Computed values

rev-vdW-DF2 run on a-SiO2 (4.1 OH/nm²), band of the antisymmetric C-H stretch of CH3 bonded to O (6 modes per cell) at the reacting site after the step O-H* + Si(nPr)(OMe)3 → O-Si(OMe)3* + C3H8, cell covering 1.5 square nanometres (remark: not checked against measurements; one small patch, and a learned potential made the glass; the product may have lower forms) finished: IR intensity per cell from the dynamic dipole normal to the surface = 29 km/mol